First-principles data

formula & case & functional & remark & mean nearest-neighbour distance of manganese [Å] & minimum nearest-neighbor bond length d_min of Mn [Å] & longest first-neighbour distance around the manganese atom [Å] & displacement Δr of Mn relative to the host lattice site [Å] & total magnetization per dopant atom [μB] & ⟨d_NN⟩ of the replaced atom in the pure host [Å] \\
\hline
manganese-doped 2H-WS2 (P63/mmc) at a doping level of 7.7×10²⁰ atoms/cm³ (4.17% W-site substitution) & bulk layered crystal, periodic array of neutral dopants, at the undoped r2SCAN+rVV10 lattice, site symmetry mm2 & r²SCAN+rVV10 & not checked against measurements; another form is close in energy, and other methods may prefer it & 2.322 & 2.302 & 2.332 & 0.11 & 1 & 2.409 \\